Calculated properties

According to BEEF-vdW, an atomically thin sheet of monoclinic ZrTiS4 (zirconium titanium sulfide) (P2/m) (1 ML) has a hole mass (harmonic mean over directions) of 0.222 m_e. According to PBEsol, Cu substituting for Si in Ba2Ga3Si (P-6m2) (1 in 4) has a density of states within about 0.4 eV of the Fermi level of 0.632 states/eV per atom. At the PBEsol level, a (110)-oriented surface of orthorhombic intermetallic LuZn2 (Imma) (film thickness 9.1 Å) shows a density of states within about 0.2 eV of the Fermi level of 0.661 states/eV per atom. According to r2SCAN+SOC, indium-site magnesium (8-fold site) in monoclinic intermetallic La3Zn8In3 (C2/m) (site fraction 1/6) (remark: doubtful: it includes the strain energy of another functional's geometry) has a substitution energy of 0.30 eV. According to HSE06, GeSi3C3Sn (P1) has a density of states within about 0.4 eV of the Fermi level of 0.096 states/eV per atom. According to PBEsol, a (100)-oriented surface of monoclinic AcHO2 (P2_1) (film thickness 12.7 Å) has an electron affinity of 1.34 eV. According to HSE06, sodium-site mercury in N-phase NaNbO3 (site fraction 1/8) (remark: doubtful: it includes the strain energy of another functional's geometry) has a substitution energy of 4.69 eV. According to r2SCAN, a (0001)-oriented surface of rhombohedral intermetallic Mg6In8Ga (R-3) (film thickness 12.2 Å) (remark: doubtful) has a density of states within about 0.2 eV of the Fermi level of 0.337 states/eV per atom. At the PBEsol level, chromium-site zinc in rhombohedral Na3CrH6 (sodium chromium hydride) (R-3) (site fraction 1/7) shows a substitution energy of 2.06 eV. At the PET-MAD-S 1.6 (machine-learned potential) level, a (110)-oriented surface of tetragonal intermetallic TaRu2In (P4/mmm) (film thickness 9.0 Å) shows a surface energy of 2.31 J/m2. According to rev-vdW-DF2, Cd substituting for Hf in AlB2-type HfB2 (P6/mmm) (1 in 8) (remark: doubtful: it includes the strain energy of another functional's geometry) has a substitution energy of 6.42 eV. According to HSE06, a neutral vacancy on the sulfur sublattice (next to 3 Cd and 1 Mg) in trigonal Mg2Cd4S3Se3 (P3m1) (36-atom supercell) has a mean outward shift of the defect site's first shell of neighbours of -0.289 Å and a largest shift of a host atom of 0.334 Å.